Calculated properties

- Co3Cu2 (space group R-3m): r2SCAN volume 11.1 Å³/atom
- orthorhombic Pt3Ni (space group Pmmm): EAM (force field) volume 13.9 Å³/atom
- trigonal Y2HfN3 (space group P-3m1): r2SCAN volume 13.4 Å³/atom
- Ni3Co (space group P63/mmc): HSE12s (remark: doubtful: the cell isn't fully relaxed) volume 12.7 Å³/atom